crystal	system	functional	remark	quadrupole coupling C_Q of ⁷¹Ga [MHz]
amorphous In-Ga-Zn oxide (In:Ga:Zn = 1:3:2)	Ga atom (bonded to 5 O; 3.22 Å from the defect) at an O vacancy (charge 0; the missing O was bonded to 1 Ga and 3 Zn; nearest metals Zn at 1.2 Å, Ga at 1.4 Å, Zn at 3.0 Å, Zn at 3.2 Å and Ga at 3.2 Å)	LAK on r²SCAN geometries	such values missed their lab check; a learned potential made the glass; includes a lasting rearrangement of the glass	-16.1
amorphous In-Ga oxide (In:Ga = 2:1)	Ga atom (bonded to 5 O at 1.84 to 2.22 Å), defect-free, quenched sample 6	r²SCAN with semicore states	such values missed their lab check; a learned potential made the glass	-26.6